{"formula": "ZrPt5Al", "sg": "P4/mmm", "case": "(112) surface", "xc": "GGA-PBEsol", "γ_surf [J/m^2]": 2.06}
{"formula": "Pd₃Cu₂Au₄Sn", "sg": "R3̄m", "case": "(101̄7) face", "xc": "r²SCAN+rVV10", "γ_surf [J/m^2]": 1.47}